DFT results

formula  system  functional  bond order (Wiberg) of the Si–P linkage to the departing fragment  IAO charge on the central Si atom [e]  IAO-derived partial atomic charge on the P being displaced [e]  Wiberg bond index of the forming Si–O bond
first transition state in the aqueous oxidation of the Si-P bond of Si(OH)3-PH2 (a cluster model of phosphorus-doped silicon) by HO2⁻  3 further explicit waters, etchant at 1 mol/L, multistep oxidation; at this point: Si-O forms  ωB97M-V/SMD//B3LYP-D4  0.86  1.62  -0.23  0.23